Simulation summary

formula & functional & calculated lowest direct band-gap energy E_dir [eV] & observed \\
\hline
rock-salt strontium selenide & HSE06@PBE & 3.791 & smallest direct gap = 4.47 eV (NaCl structure, 2 K, at X) \\